DFT results

Q: What does r²SCAN+rVV10 with HSE06 band edges give for monolayer BiOI on NbS2 (remark: this method failed a lab check: a barrier's change between two contacts, against spectra)?
A: The electron barrier height is 1.33 eV and the hole barrier height is 0.728 eV.

Q: What does r2SCAN give for monoclinic Cd3Te2S (Cc, #9)?
A: The bulk modulus B is 46 GPa.

Q: What does r²SCAN+rVV10 with HSE06 band edges give for a film of Na2PtO2(011) on RbErO2(0001) (remark: 4f levels left out)?
A: The valence band offset ΔEv (positive if lower in RbErO2) is -0.782 eV and the conduction band offset ΔEc (positive if lower in RbErO2) is -2.68 eV.

Task: estimate the r²SCAN+rVV10 result for the Ge(100)/YCuS2(100) interface, lattice match 2.
Answer: work of separation W_sep 0.866 J m⁻², shortest nearest-neighbor distance across the interface 2.34 Å and dipole potential step across the interface 0.364 eV

Task: estimate the r²SCAN+rVV10 with HSE06 band edges result for a film of BiFeO3(11-20) on SiGe(110).
Answer: valence band offset ΔEv (positive if lower in SiGe) -2.70 eV and conduction band offset ΔEc (positive if lower in SiGe) -0.327 eV

Task: estimate the r²SCAN+rVV10 with HSE06 band edges result for TiN(100)/HfGeO4(001) (remark: this method failed a lab check: a barrier's change between two metals on one substrate).
Answer: electron barrier height 1.08 eV and hole barrier height 5.17 eV

Q: What does r²SCAN+rVV10 give for the HfS2(0001)/FeSe2(010) interface?
A: The work of separation W_sep is 0.269 J m⁻², the shortest nearest-neighbor distance across the interface is 3.25 Å and the dipole potential step across the interface is 0.235 eV.

Q: What does r²SCAN+rVV10 give for the SrBiO3(011)/CaSnF6(01-12) interface?
A: The work of separation W_sep is 0.625 J m⁻², the shortest nearest-neighbor distance across the interface is 2.22 Å and the dipole potential step across the interface is -0.622 eV.

Task: estimate the r²SCAN+rVV10 result for the Ti3Al(0001)/CrB(010) interface, lattice match 2.
Answer: work of separation W_sep 5.21 J m⁻², shortest nearest-neighbor distance across the interface 2.12 Å and contact potential difference Φ(Ti3Al) − Φ(CrB) -0.632 eV

Task: estimate the r²SCAN+rVV10 result for the Pd(110)/CaTa4O11(11-20) interface.
Answer: shortest nearest-neighbor distance across the interface 2.01 Å

Task: estimate the r2SCAN result for a FeGe/InP(110) stack.
Answer: interface energy E_int 1.30 J m⁻²

Task: estimate the HSE06 + SOC result for the GeSn (Sn content 12.5%)/SiGe (Ge content 43.75%) heterojunction on Ge0.9Sn0.1(001).
Answer: conduction band offset ΔEc (positive if lower in Ge0.875Sn0.125) -0.255 eV, valence band offset ΔEv (positive if lower in Si0.5625Ge0.4375) 0.340 eV, calculated band gap of Ge0.875Sn0.125 0.280 eV and calculated band gap of Si0.5625Ge0.4375 0.366 eV

Q: What does r²SCAN+rVV10 give for a vertical In2Se3-tet/arsenene heterostructure of monolayers?
A: The binding energy per unit area is 11.8 meV/Å², the interlayer spacing is 3.62 Å and the interlayer dipole step is 0.00360 eV.

Q: What does r²SCAN+rVV10 give for a vertical WS2/MoS2 heterostructure of monolayers?
A: The binding energy per unit area is 17.9 meV/Å², the interlayer spacing is 3.40 Å and the interlayer dipole step is -0.0200 eV.

Task: estimate the r2SCAN result for La2Ga6Al (P-3m1).
Answer: volume 20.5 A^3/atom

Task: estimate the r2SCAN result for Mo2AsP3 (Cm).
Answer: volume 15.3 A^3/atom

Q: What does r²SCAN+rVV10 give for P2/c ScTaO4(110) on F-43m CdS(110)?
A: The work of separation W_sep is 0.458 J m⁻², the shortest nearest-neighbor distance across the interface is 2.30 Å and the dipole potential step across the interface is -0.300 eV.

Task: estimate the r²SCAN+rVV10 result for the monoclinic MoO2(100)/Si2N2O(010) interface, lattice match 3 (remark: this method failed a lab check: work of separation).
Answer: work of separation W_sep 2.81 J m⁻²

Q: What does r²SCAN+rVV10 give for F-43m ZnS(110) on Pnma NaMgF3(001)?
A: The work of separation W_sep is 0.746 J m⁻², the shortest nearest-neighbor distance across the interface is 2.07 Å and the dipole potential step across the interface is 1.13 eV.

Q: What does r2SCAN give for a (10-13) slab of hexagonal MoN (P63/mmc, #194)?
A: The surface energy γ is 2.21 J m⁻².

Task: estimate the r²SCAN+rVV10 with HSE06 band edges result for Ni(001) on Sc2Si2O7(111) (thortveitite structure).
Answer: electron barrier height 2.47 eV

Q: What does r²SCAN+rVV10 with HSE06 band edges give for Ta(110) on LiCl(001) (rock salt structure)?
A: The electron barrier height is 3.41 eV.

Q: What does r²SCAN+rVV10 give for P21/c TaON(111) on I-42m Ag2ZnSnS4(110)?
A: The work of separation W_sep is 0.702 J m⁻², the shortest nearest-neighbor distance across the interface is 2.17 Å and the dipole potential step across the interface is -0.104 eV.

Task: estimate the r²SCAN+rVV10 result for PtTeSe on Mo0.25W0.75Se2.
Answer: binding energy per unit area 16.1 meV/Å², interlayer spacing 3.44 Å and interlayer dipole step 0.109 eV

Q: What does r²SCAN+rVV10 give for the SrZn2P2(0001)/GaS(0001) interface?
A: The work of separation W_sep is 0.287 J m⁻², the shortest nearest-neighbor distance across the interface is 2.99 Å and the dipole potential step across the interface is 0.402 eV.

Q: What does r²SCAN+rVV10 with HSE06 band edges give for a film of CaF2(110) on GdTaO4(001) (remark: 4f levels left out)?
A: The valence band offset ΔEv (positive if lower in GdTaO4) is -2.22 eV and the conduction band offset ΔEc (positive if lower in GdTaO4) is 1.67 eV.

Q: What does r²SCAN+rVV10 with HSE06 band edges give for TaS3(10-1)/ZnO(10-10) (remark: this method failed a lab check: a barrier's change between two metals on one substrate)?
A: The electron barrier height is 0.707 eV and the hole barrier height is 1.81 eV.

Q: What does r²SCAN+rVV10 give for Pt3Sn(111)/MgO(110) (rock salt structure)?
A: The interfacial separation is 2.24 Å.

Q: What does r²SCAN+rVV10 give for the VTc(110)/Ni3S2(10-11) interface?
A: The work of separation W_sep is 3.23 J m⁻², the shortest nearest-neighbor distance across the interface is 2.30 Å and the contact potential difference Φ(VTc) − Φ(Ni3S2) is 0.219 eV.

Q: What does r²SCAN+rVV10 give for the ScPtSb(100)/Sr2ZnN2(001) interface, lattice match 2?
A: The work of separation W_sep is 1.07 J m⁻², the shortest nearest-neighbor distance across the interface is 2.09 Å and the dipole potential step across the interface is 2.27 eV.

Task: estimate the r²SCAN+rVV10 result for the W5Si3(100)/SiC2N4(100) interface (remark: this method failed a lab check: work of separation).
Answer: work of separation W_sep 0.610 J m⁻²

Q: What does r²SCAN+rVV10 give for Fm-3m KF(100) on Fd-3m Si(100)?
A: The work of separation W_sep is 0.520 J m⁻², the shortest nearest-neighbor distance across the interface is 2.11 Å and the dipole potential step across the interface is -4.28 eV.